Simulation summary

At the transition-state theory with Eckart tunneling on PBE0-D3(BJ)//ωB97X-D3(BJ) level, the gas-phase protolysis Pt(MeCp)(CH3)3 + CH3OH → Pt(CH3O)(MeCp)(CH3)2 + CH4 (remark: the same calculation in ωB97M-V missed its lab check on rates) shows a log10 k at 100 °C (high-pressure limit, k in cm³ molecule⁻¹ s⁻¹) of -37.9, a log10 k at 200 °C (high-pressure limit, k in cm³ molecule⁻¹ s⁻¹) of -33.1, a log10 k at 300 °C (high-pressure limit, k in cm³ molecule⁻¹ s⁻¹) of -29.9 and a log10 k at 400 °C (high-pressure limit, k in cm³ molecule⁻¹ s⁻¹) of -27.6.
According to transition-state theory with Eckart tunneling on PBE0-D3(BJ)//ωB97X-D3(BJ), the gas-phase ligand exchange Ta((CH3)3CN)(N(CH3)2)3 + Si2H6 → TaH((CH3)3CN)(N(CH3)2)2 + CH3N(CH3)SiH2SiH3 (remark: not checked against measurements) has a log10 k at 100 °C (high-pressure limit, k in cm³ molecule⁻¹ s⁻¹) of -20.2, a log10 k at 200 °C (high-pressure limit, k in cm³ molecule⁻¹ s⁻¹) of -19.4, a log10 k at 300 °C (high-pressure limit, k in cm³ molecule⁻¹ s⁻¹) of -18.8 and a log10 k at 400 °C (high-pressure limit, k in cm³ molecule⁻¹ s⁻¹) of -18.4.
At the transition-state theory with Eckart tunneling on CCSD(T)//ωB97X-D3(BJ) level, the gas-phase protolysis TiI4 + HCOOH → Ti(HCOO)I3 + HI (remark: the same calculation in ωB97M-V missed its lab check on rates; its basis overbinds saddles with such heavy atoms, so the barrier is probably too low) shows a log10 k at 100 °C (high-pressure limit, k in cm³ molecule⁻¹ s⁻¹) of -19.0, a log10 k at 200 °C (high-pressure limit, k in cm³ molecule⁻¹ s⁻¹) of -17.9, a log10 k at 300 °C (high-pressure limit, k in cm³ molecule⁻¹ s⁻¹) of -17.1 and a log10 k at 400 °C (high-pressure limit, k in cm³ molecule⁻¹ s⁻¹) of -16.5.
According to transition-state theory with Eckart tunneling on PBE0-D3(BJ)//ωB97X-D3(BJ), the gas-phase reaction Si(CH3)2(N(CH3)2)2 + SiH3OH → Si(CH3)2(OSiH3)(N(CH3)2) + HN(CH3)2 (second reactant: a molecular model of a lone silanol, in its smallest model; surface modeled: silica) (remark: not checked against measurements; part of the path wasn't followed, so the barrier may be higher) has a log10 k at 100 °C (high-pressure limit, k in cm³ molecule⁻¹ s⁻¹) of -22.2, a log10 k at 200 °C (high-pressure limit, k in cm³ molecule⁻¹ s⁻¹) of -20.9, a log10 k at 300 °C (high-pressure limit, k in cm³ molecule⁻¹ s⁻¹) of -20.0 and a log10 k at 400 °C (high-pressure limit, k in cm³ molecule⁻¹ s⁻¹) of -19.3.
According to transition-state theory with Eckart tunneling on PW6B95-D3(BJ)//ωB97X-D3(BJ), the formation of MoO(NH₂NH)(OH)F₂ from MoO₂F₂ and N₂H₄ via gas-phase addition (remark: not checked against measurements; may be far slower at low pressure) has a log10 k at 100 °C (high-pressure limit, k in cm³ molecule⁻¹ s⁻¹) of -22.2, a log10 k at 200 °C (high-pressure limit, k in cm³ molecule⁻¹ s⁻¹) of -20.8, a log10 k at 300 °C (high-pressure limit, k in cm³ molecule⁻¹ s⁻¹) of -19.7 and a log10 k at 400 °C (high-pressure limit, k in cm³ molecule⁻¹ s⁻¹) of -19.0.
At the transition-state theory with Eckart tunneling on PBE0-D3(BJ)//ωB97X-D3(BJ) level, the formation of Mo(SiH₂ClO)ClF₄ from MoOF₄ and SiH₂Cl₂ via gas-phase addition (remark: not checked against measurements; may be far slower at low pressure) shows a log10 k at 100 °C (high-pressure limit, k in cm³ molecule⁻¹ s⁻¹) of -30.4, a log10 k at 200 °C (high-pressure limit, k in cm³ molecule⁻¹ s⁻¹) of -27.1, a log10 k at 300 °C (high-pressure limit, k in cm³ molecule⁻¹ s⁻¹) of -24.9 and a log10 k at 400 °C (high-pressure limit, k in cm³ molecule⁻¹ s⁻¹) of -23.4.
At the transition-state theory with Eckart tunneling on CCSD(T)//ωB97X-D3(BJ) level, the gas-phase addition WOCl4 + SiH4 → W(SiH3)(OH)Cl4 (remark: not checked against measurements; may be far slower at low pressure; its basis overbinds saddles with such heavy atoms, so the barrier is probably too low) shows a log10 k at 100 °C (high-pressure limit, k in cm³ molecule⁻¹ s⁻¹) of -41.3, a log10 k at 200 °C (high-pressure limit, k in cm³ molecule⁻¹ s⁻¹) of -35.5, a log10 k at 300 °C (high-pressure limit, k in cm³ molecule⁻¹ s⁻¹) of -31.6 and a log10 k at 400 °C (high-pressure limit, k in cm³ molecule⁻¹ s⁻¹) of -28.8.
At the transition-state theory with Eckart tunneling on r2SCAN-D4//ωB97X-D3(BJ) level, the abstraction reaction In(CH₃)₃ + CH₃ → In(CH₂)(CH₃)₂ + CH₄ in the gas phase shows a log10 k at 100 °C (high-pressure limit, k in cm³ molecule⁻¹ s⁻¹) of -17.3, a log10 k at 200 °C (high-pressure limit, k in cm³ molecule⁻¹ s⁻¹) of -16.5, a log10 k at 300 °C (high-pressure limit, k in cm³ molecule⁻¹ s⁻¹) of -15.9 and a log10 k at 400 °C (high-pressure limit, k in cm³ molecule⁻¹ s⁻¹) of -15.4.
According to transition-state theory with Eckart tunneling on PBE0-D3(BJ)//ωB97X-D3(BJ), the gas-phase conversion of SnCl₄ to Sn(SiH₃)Cl₃ via silylation by SiH₄ with release of HCl (remark: not checked against measurements) has a log10 k at 100 °C (high-pressure limit, k in cm³ molecule⁻¹ s⁻¹) of -36.7, a log10 k at 200 °C (high-pressure limit, k in cm³ molecule⁻¹ s⁻¹) of -31.6, a log10 k at 300 °C (high-pressure limit, k in cm³ molecule⁻¹ s⁻¹) of -28.2 and a log10 k at 400 °C (high-pressure limit, k in cm³ molecule⁻¹ s⁻¹) of -25.7.
According to transition-state theory with Eckart tunneling on r2SCAN-D4//ωB97X-D3(BJ), the gas-phase ligand exchange MoH2Cp2 + Al(CH3)3 → MoH(CH3)Cp2 + AlH(CH3)2 (remark: not checked against measurements) has a log10 k at 100 °C (high-pressure limit, k in cm³ molecule⁻¹ s⁻¹) of -34.9, a log10 k at 200 °C (high-pressure limit, k in cm³ molecule⁻¹ s⁻¹) of -30.8, a log10 k at 300 °C (high-pressure limit, k in cm³ molecule⁻¹ s⁻¹) of -28.1 and a log10 k at 400 °C (high-pressure limit, k in cm³ molecule⁻¹ s⁻¹) of -26.2.
According to transition-state theory with Eckart tunneling on r2SCAN-D4//ωB97X-D3(BJ), the gas-phase reaction Ru(chd)(CO)2 + Si(OH)(OSiH3)3 → RuH(OSi(OSiH3)3)(chd)(CO)2 (second reactant: a molecular model of a lone silanol; surface modeled: silica; chd: 1,3-cyclohexadiene) (remark: not checked against measurements; part of the path wasn't followed, so the barrier may be higher) has a log10 k at 100 °C (high-pressure limit, k in cm³ molecule⁻¹ s⁻¹) of -25.2, a log10 k at 200 °C (high-pressure limit, k in cm³ molecule⁻¹ s⁻¹) of -23.7, a log10 k at 300 °C (high-pressure limit, k in cm³ molecule⁻¹ s⁻¹) of -22.7 and a log10 k at 400 °C (high-pressure limit, k in cm³ molecule⁻¹ s⁻¹) of -21.9.
At the transition-state theory with Eckart tunneling on ωB97M-V//ωB97X-D3(BJ) level, the gas-phase reaction Hf(CH3O)3Cp + HOSiH2OSiH2OH → Hf(OSiH2OSiH2OH)(CH3O)3 + CpH (path: direct proton transfer from the second OH; second reactant: a molecular model of a pair of neighbouring silanols; surface modeled: silica) (remark: not checked against measurements) shows a log10 k at 100 °C (high-pressure limit, k in cm³ molecule⁻¹ s⁻¹) of -17.1, a log10 k at 200 °C (high-pressure limit, k in cm³ molecule⁻¹ s⁻¹) of -17.2, a log10 k at 300 °C (high-pressure limit, k in cm³ molecule⁻¹ s⁻¹) of -17.3 and a log10 k at 400 °C (high-pressure limit, k in cm³ molecule⁻¹ s⁻¹) of -17.3.
According to transition-state theory with Eckart tunneling on ωB97M-V//ωB97X-D3(BJ), the reaction of WO₂Cl₂ with CH₃OH to form WO₂(CH₃O)Cl and HCl in the gas phase (remark: this method missed its lab check on rates) has a log10 k at 100 °C (high-pressure limit, k in cm³ molecule⁻¹ s⁻¹) of -17.3, a log10 k at 200 °C (high-pressure limit, k in cm³ molecule⁻¹ s⁻¹) of -16.7, a log10 k at 300 °C (high-pressure limit, k in cm³ molecule⁻¹ s⁻¹) of -16.2 and a log10 k at 400 °C (high-pressure limit, k in cm³ molecule⁻¹ s⁻¹) of -15.9.
At the transition-state theory with Eckart tunneling on PBE0-D3(BJ)//ωB97X-D3(BJ) level, the gas-phase oxidative addition Ir(EtCp) + H2O → IrH(EtCp)(OH) (remark: the same calculation in ωB97M-V missed its lab check on rates; needs a change of spin, so may be far slower; overstated, as the saddle lies below the reactants; may be far slower at low pressure; strong spin-orbit coupling is left out) shows a log10 of the high-pressure rate constant k∞ (cm³ molecule⁻¹ s⁻¹) on the singlet potential energy surface at T = 100 °C of -9.3, a log10 of the high-pressure rate constant k∞ (cm³ molecule⁻¹ s⁻¹) on the singlet potential energy surface at T = 200 °C of -9.2, a log10 of the high-pressure rate constant k∞ (cm³ molecule⁻¹ s⁻¹) on the singlet potential energy surface at T = 300 °C of -9.5 and a log10 of the high-pressure rate constant k∞ (cm³ molecule⁻¹ s⁻¹) on the singlet potential energy surface at T = 400 °C of -9.9.
According to transition-state theory with Eckart tunneling on PW6B95-D3(BJ)//ωB97X-D3(BJ), the gas-phase addition OsO4 + NH3 → OsO3(NH2)(OH) (remark: not checked against measurements; may be far slower at low pressure) has a log10 k at 100 °C (high-pressure limit, k in cm³ molecule⁻¹ s⁻¹) of -30.7, a log10 k at 200 °C (high-pressure limit, k in cm³ molecule⁻¹ s⁻¹) of -27.0, a log10 k at 300 °C (high-pressure limit, k in cm³ molecule⁻¹ s⁻¹) of -24.5 and a log10 k at 400 °C (high-pressure limit, k in cm³ molecule⁻¹ s⁻¹) of -22.7.
At the transition-state theory with Eckart tunneling on ωB97M-V//ωB97X-D3(BJ) level, the gas-phase reaction H2O + Si(OH)3(Si(OH)3) → SiH(OH)3 + Si(OH)4 (second reactant: a molecular model of an oxygen vacancy, which is an Si-Si bond; surface modeled: silica) (remark: not checked against measurements) shows a log10 k at 100 °C (high-pressure limit, k in cm³ molecule⁻¹ s⁻¹) of -31.2, a log10 k at 200 °C (high-pressure limit, k in cm³ molecule⁻¹ s⁻¹) of -27.6, a log10 k at 300 °C (high-pressure limit, k in cm³ molecule⁻¹ s⁻¹) of -25.2 and a log10 k at 400 °C (high-pressure limit, k in cm³ molecule⁻¹ s⁻¹) of -23.6.